First-principles data

At the r²SCAN+rVV10 on rescaled r²SCAN geometries level, N in an interstitial position in platinum (Pt) [Fm-3m] (1 bar N2 atmosphere, in the absence of compound formation) (remark: the same calculation in r2SCAN missed its lab check on heats of solution; run without spin, though r2SCAN would give the crystal moments) shows a log10 of the solubility in N atoms per host atom (100 °C) of -30.7, a log10 of the solubility in N atoms per host atom (400 °C) of -19.0 and a log10 of the solubility in N atoms per host atom (800 °C) of -13.5.
According to ωB97M-V/SMD//B3LYP-D4, the second transition state in the aqueous cleavage of the B-O bond of B(OH)F-OSi(OH)3 (a cluster model of borosilicate glass) by HF (3 further explicit waters, etchant at 1 mol/L, associative path; at this point: H transfer) has a B-O Wiberg bond order (bond to the leaving group) of 0.60, an intrinsic atomic orbital charge on the central B of 1.03 e and an intrinsic atomic orbital charge on the leaving O of -0.82 e.
According to rev-vdW-DF2 on r²SCAN+rVV10 geometries, one Li atom on free-standing monolayer 1H-MoS2 with a vacancy of one Mo and all its six S neighbours (remark: the same calculation in r2SCAN+rVV10 missed its lab check; the empty opening is metastable) has a binding energy (at its deepest site, against the free atom, positive if bound) of 3.30 eV, an energy relative to the free atom (at the transition state for passing through) of -3.24 eV, an energy relative to an adatom on the pristine sheet (at its deepest site) of -1.58 eV and an energy relative to an adatom on the pristine sheet (at the transition state for passing through) of -1.51 eV.
At the ωB97X-D3(BJ) level, the gas-phase ligand-exchange reaction WOCl4 + BH3 → WH(O)Cl3 + BH2Cl shows a W-Cl distance (reacting bond in the first reactant) of 2.28 Å, a W-Cl Mayer bond order (reacting bond in the first reactant) of 1.10, a Hirshfeld charge on the W in the first reactant of 0.69 e, a B-H distance (reacting bond in the second reactant) of 1.20 Å, a B-H Mayer bond order (reacting bond in the second reactant) of 0.98 and a Hirshfeld charge on the B in the second reactant of 0.18 e.